Calculated properties

Formula & Space group & System & Functional & Remark & Result \\
\hline
Al4P2AsSb & P-42m & neutral As vacancy, 32-atom cell & GGA-PBE & doubtful & total spin magnetic moment of the cell 0.255 μ_B; maximum spin magnetic moment on a single atom 0.007 μ_B \\
SnSiO4 & C2221 & neutral H interstitial, 24-atom cell & SCAN & - & total spin magnetic moment of the cell 1 μ_B; maximum spin magnetic moment on a single atom 0.418 μ_B \\
cubic potassium hexafluorobismuthate(V) & Ia-3, No. 206 & v_Bi^0, 32-atom cell & PBE+D3(BJ) & - & total spin magnetic moment of the cell 5 μ_B; maximum spin magnetic moment on a single atom 0.754 μ_B \\
BeZn4SeTe4 & Cm & Ga substituting for Zn (site 4 of 4), 1 in 12 & GGA-PBEsol & doubtful & total spin magnetic moment of the cell 0.100 μ_B; maximum spin magnetic moment on a single atom 0.022 μ_B \\
Mo2SSe3 & P3m1 & Sb substituting for Se (site 1 of 3), 1 in 12 & r2SCAN+D3(BJ) & doubtful: the moment doesn't fit the electron count, so bands are partly filled on this k-mesh & total spin magnetic moment of the cell 0.876 μ_B; maximum spin magnetic moment on a single atom 0.118 μ_B \\
monoclinic AlGa4As5 & Cm, No. 8 & v_As^0 (site 3 of 5), 30-atom cell & GGA-PBE & doubtful & total spin magnetic moment of the cell 0.249 μ_B; maximum spin magnetic moment on a single atom 0.020 μ_B \\
willemite-II trisilicon tetranitride & - & Al_Si, 1 in 12 & r2SCAN meta-GGA & - & total spin magnetic moment of the cell 1 μ_B; maximum spin magnetic moment on a single atom 0.069 μ_B \\
cubic barium titanium oxide & - & v_Ba^0, 35-atom cell & PBE+U & doubtful & total spin magnetic moment of the cell 1.999 μ_B \\
trigonal Al2In4P3Sb3 & P3m1, No. 156 & v_Sb^0 (next to 3 Al and 1 In), 36-atom cell & GGA-PBEsol & doubtful: the moment doesn't fit the electron count, so bands are partly filled on this k-mesh & total spin magnetic moment of the cell 0.555 μ_B; maximum spin magnetic moment on a single atom 0.037 μ_B \\
Al3GaN4 & Pm-3m & neutral Ga vacancy, 32-atom cell & DFT-LDA & doubtful: the moment doesn't fit the electron count, so bands are partly filled on this k-mesh & total spin magnetic moment of the cell 0.807 μ_B; maximum spin magnetic moment on a single atom 0.074 μ_B \\
trigonal Hf3S4Se2 & P-3m1, No. 164 & v_Hf^0 (next to 6 S), 36-atom cell & GGA-PBE & doubtful: the moment doesn't fit the electron count, so bands are partly filled on this k-mesh & total spin magnetic moment of the cell 1.876 μ_B; maximum spin magnetic moment on a single atom 0.364 μ_B \\
rhombohedral Ga2CS & R3m, No. 160 & v_Ga^0 (3-fold site), 28-atom cell & DFT-LDA & doubtful & total spin magnetic moment of the cell 1 μ_B \\